First-principles data

Q: What does r2SCAN+rVV10 shifted to the HSE06 gap give for Rb3KBr4 in Cmmm?
A: The refractive index at long wavelengths is 1.60, the electronic permittivity is 2.57, the refractive index at 589 nm is 1.63, the birefringence at long wavelengths is 0.000, the birefringence at 589 nm is 0.000 and the Abbe number is 39.

Q: What does r2SCAN shifted to the HSE06 gap give for Th2SbON in #119?
A: The refractive index at long wavelengths is 3.51, the electronic permittivity is 12.3, the refractive index at 589 nm is 3.31, the birefringence at long wavelengths is 0.574, the birefringence at 589 nm is 0.776 and the onset of direct absorption at 1 per μm is 1.05 eV.

Task: estimate the r2SCAN+U result for Cr3B7O13I in #219.
Answer: elastic constant (C11) 345 GPa, elastic constant (C12) 77.0 GPa and elastic constant (C44) 94.5 GPa

Task: estimate the DFT (r2SCAN) result for CaMnOS in #36.
Answer: largest spin moment within a sphere 3.73 μB and best other order less best altermagnet -56 meV per magnetic atom

Task: estimate the r2SCAN+U result for V3P6O20 in #20.
Answer: net moment 0.2 μB/atom

Q: What does DFT (r2SCAN) give for Pd6Sn2Ge in P-62m?
A: The states at the Fermi level per eV per atom of its element (Pd 4d) is 0.12, the states at the Fermi level per eV per atom of its element (Sn 5s) is 0.061, the states at the Fermi level per eV per atom of its element (Sn 5p) is 0.26, the states at the Fermi level per eV per atom of its element (Ge 4s) is 0.039 and the states at the Fermi level per eV per atom of its element (Ge 4p) is 0.22.

Q: What does DFT (r2SCAN) give for Yb2CuGe6 in #12?
A: The elastic constant (C46) is 0.2 GPa.

Q: What does r2SCAN+rVV10 shifted to the HSE06 gap give for RbTl2UCl8 in #10?
A: The refractive index at 589 nm (at 7° from a) is 1.90, the refractive index at 589 nm (along b) is 1.95 and the refractive index at 589 nm (nearly perpendicular to the ab plane) is 2.24.